DFT results

1. Heusler Ru₂NbAl: derived from our DFT code (r²SCAN) and from the RPA on formation and cohesion (on PBE's orbitals) correction by the RPA to the formation energy 0.07 eV per atom
2. rock-salt LaAs (Fm-3m): derived from our DFT code (r²SCAN) and from the RPA on formation and cohesion (on PBE's orbitals) correction by the RPA to the formation energy 0.18 eV per atom
3. rhombohedral MgTiN₂ (R3̄m): derived from ABINIT (r²SCAN) and from the RPA on formation and cohesion (on PBE's orbitals) correction by the RPA to the formation energy 0.13 eV per atom
4. Ba2RuH6 (Fm-3m): derived from our DFT code (r²SCAN) and from the RPA on formation and cohesion (on PBE's orbitals) correction by the RPA to the formation energy 0.08 eV per atom
5. L12 TiPt₃: derived from our DFT code (r²SCAN) and from the RPA on formation and cohesion (on PBE's orbitals) correction by the RPA to the formation energy 0.02 eV per atom
6. fcc PdH: derived from ABINIT (r²SCAN) and from the RPA on formation and cohesion (on PBE's orbitals) correction by the RPA to the formation energy 0.04 eV per atom
7. Ti3NH4 (R-3m): derived from our DFT code (r²SCAN) and from the RPA on formation and cohesion (on PBE's orbitals) correction by the RPA to the formation energy 0.11 eV per atom
8. cubic ZrNH (F4̄3m): derived from our DFT code (r²SCAN) and from the RPA on formation and cohesion (on PBE's orbitals) correction by the RPA to the formation energy 0.15 eV per atom
9. trigonal Sc₂NH₃ (P3̄m1): derived from our DFT code (r²SCAN) and from the RPA on formation and cohesion (on PBE's orbitals) correction by the RPA to the formation energy 0.09 eV per atom
10. TiBe5 (P6/mmm): derived from ABINIT (r²SCAN) and from the RPA on formation and cohesion (on PBE's orbitals) correction by the RPA to the formation energy 0.01 eV per atom
11. wurtzite AlN: derived from our DFT code (r²SCAN) and from the RPA on formation and cohesion (on PBE's orbitals) correction by the RPA to the formation energy 0.08 eV per atom
12. epsilon-ZrH₂ (I4/mmm): derived from our DFT code (r²SCAN) and from the RPA on formation and cohesion (on PBE's orbitals) correction by the RPA to the formation energy 0.06 eV per atom
13. BaAlH5 (Pna21): derived from our DFT code (r²SCAN) and from the RPA on formation and cohesion (on PBE's orbitals) correction by the RPA to the formation energy 0.02 eV per atom
14. half-Heusler NbRuSb: derived from our DFT code (r²SCAN) and from the RPA on formation and cohesion (on PBE's orbitals) correction by the RPA to the formation energy 0.04 eV per atom